Simulation summary

crystal; functional; remark; static dielectric constant
amorphous Nb69Al31 oxide; DFT-r2SCAN; a learned potential made the glass; 16.370